{"compound": "rhombohedral Na2ClBr", "space_group": "R-3m", "system": "neutral chlorine-on-bromine antisite defect, 28-atom simulation cell", "method": "HSE06", "calculated widest gap near the Fermi level [eV]": 5.886, "calculated gap between filled and empty levels [eV]": 5.886}
{"compound": "GeSi7C8", "space_group": "R3m", "system": "N substituting for C (site 2 of 8), 12.5% N", "method": "LDA", "calculated widest gap near the Fermi level [eV]": 0.650, "calculated gap between filled and empty levels [eV]": 0.000}
{"compound": "rhombohedral Ga5AlAs6", "space_group": "R3", "system": "neutral aluminum-on-arsenic antisite defect (site 3 of 4), 48-atom simulation cell", "method": "HSE06+D3(BJ)", "calculated widest gap near the Fermi level [eV]": 0.638, "calculated gap between filled and empty levels [eV]": 0.220, "largest spin moment on one atom [μB]": 0.105}
{"compound": "tetragonal Hf2ZrTiO8", "space_group": "I-4", "method": "HSE06", "calculated widest gap near the Fermi level [eV]": 5.168, "calculated gap between filled and empty levels [eV]": 5.168}
{"compound": "low kalsilite (KAlSiO4)", "system": "iron incorporated on the silicon sublattice, 1 in every 6 substituted", "method": "r²SCAN", "calculated widest gap near the Fermi level [eV]": 2.033, "calculated gap between filled and empty levels [eV]": 0.000}
{"compound": "Ba2HfO4", "space_group": "I4/mmm", "system": "neutral O vacancy (next to 2 Hf), 35-atom cell", "method": "PBEsol", "calculated widest gap near the Fermi level [eV]": 2.606, "calculated gap between filled and empty levels [eV]": 0.863}
{"compound": "demicheleite-(Br) (BiSBr)", "space_group": "Pnma", "method": "HSE06@PBE", "calculated widest gap near the Fermi level [eV]": 2.688, "calculated gap between filled and empty levels [eV]": 2.688, "observed": "band gap = 1.88 eV (SbSI type)"}
{"compound": "periclase (MgO)", "system": "lithium incorporated on the magnesium sublattice, 1 in every 16 substituted", "method": "r²SCAN", "calculated widest gap near the Fermi level [eV]": 5.926, "calculated gap between filled and empty levels [eV]": 0.000, "observed": "undoped MgO (Fm-3m): band gap = 7.8 eV (direct)"}
{"compound": "trigonal WMoSe3Te", "space_group": "P3m1", "method": "HSE06@PBE", "calculated widest gap near the Fermi level [eV]": 1.102, "calculated gap between filled and empty levels [eV]": 1.102}
{"compound": "InGa4AlN6", "space_group": "P3m1", "system": "neutral Ga vacancy (site 4 of 4), 36-atom cell", "method": "PBEsol", "remark": "doubtful: the moment doesn't fit the electron count, so bands are partly filled on this k-mesh", "calculated widest gap near the Fermi level [eV]": 0.560, "calculated gap between filled and empty levels [eV]": 0.000}
{"compound": "tetragonal HfZrO4", "space_group": "P-4m2", "system": "(001) biaxial strain, ε∥ = -1%", "method": "HSE06@PBE", "calculated widest gap near the Fermi level [eV]": 6.353, "calculated gap between filled and empty levels [eV]": 6.353}
{"compound": "Cd6ZnS7", "space_group": "R3", "system": "neutral Cd vacancy (site 2 of 2), 28-atom cell", "method": "r2SCAN+rVV10", "remark": "doubtful: the moment doesn't fit the electron count, so bands are partly filled on this k-mesh", "calculated widest gap near the Fermi level [eV]": 1.700, "calculated gap between filled and empty levels [eV]": 0.000}
{"compound": "orthorhombic InAlPAs", "space_group": "Pmm2", "method": "PBE", "calculated widest gap near the Fermi level [eV]": 1.094, "calculated gap between filled and empty levels [eV]": 1.094}
{"compound": "orthorhombic SiSe2", "space_group": "Ibam", "system": "neutral interstitial selenium, 48-atom simulation cell", "method": "rev-vdW-DF2", "calculated widest gap near the Fermi level [eV]": 1.422, "calculated gap between filled and empty levels [eV]": 1.422, "observed": "undoped SiSe2 (phase not stated): band gap = 2.4 eV"}
{"compound": "tetragonal Cu4CdZnSn2S8", "space_group": "P-42m", "method": "AM05", "calculated widest gap near the Fermi level [eV]": 0.276, "calculated gap between filled and empty levels [eV]": 0.063}
{"compound": "hexagonal WMoTe4", "space_group": "P-6m2", "method": "HSEsol", "calculated widest gap near the Fermi level [eV]": 1.171, "calculated gap between filled and empty levels [eV]": 1.171}
{"compound": "rhombohedral MgHgS2", "space_group": "R3m", "system": "aluminum incorporated on the mercury sublattice, +1.5% biaxial strain in the (0001) plane (cubic {111}), 1 in 7 substituted", "method": "PBEsol", "calculated widest gap near the Fermi level [eV]": 0.835, "calculated gap between filled and empty levels [eV]": 0.000}
{"compound": "BCT-ZnO", "system": "neutral interstitial zinc, biaxial ε∥ = +3% on (001), 32 atoms/cell", "method": "HSE03", "calculated widest gap near the Fermi level [eV]": 1.478, "calculated gap between filled and empty levels [eV]": 0.242, "observed": "undoped ZnO (P63mc): band gap = 3.34 eV"}
{"compound": "hexagonal HCaOCl", "space_group": "P63mc", "system": "phosphorus incorporated on the oxygen sublattice, 12.5% P doping", "method": "HSE06+D3(BJ)", "calculated widest gap near the Fermi level [eV]": 2.964, "calculated gap between filled and empty levels [eV]": 1.155, "net spin moment of the cell [μB]": 1, "largest spin moment on one atom [μB]": 0.361}
{"compound": "monoclinic GaAl5N6", "space_group": "Cm", "method": "LDA", "calculated widest gap near the Fermi level [eV]": 3.611, "calculated gap between filled and empty levels [eV]": 3.611}
{"compound": "triclinic PtPdSe2S2", "space_group": "P-1", "system": "neutral platinum-on-selenium antisite defect (next to 2 Pd and 1 Se), 24-atom simulation cell", "method": "HSE06@PBE", "calculated widest gap near the Fermi level [eV]": 0.941, "calculated gap between filled and empty levels [eV]": 0.941}
{"compound": "orthorhombic Sn3GeO8", "space_group": "Pmmm", "system": "neutral interstitial fluorine atom, 24-atom simulation cell", "method": "HSE06@PBE", "calculated widest gap near the Fermi level [eV]": 2.808, "calculated gap between filled and empty levels [eV]": 2.808, "net spin moment of the cell [μB]": 1, "largest spin moment on one atom [μB]": 0.420}
{"compound": "orthorhombic TiSnO4", "space_group": "Cmmm", "system": "vanadium incorporated on the titanium sublattice, 1 in every 4 substituted", "method": "PBE", "calculated widest gap near the Fermi level [eV]": 1.131, "calculated gap between filled and empty levels [eV]": 0.318}
{"compound": "orthorhombic Na3AlP2", "space_group": "Ibam", "method": "HSE06", "calculated widest gap near the Fermi level [eV]": 2.214, "calculated gap between filled and empty levels [eV]": 2.214}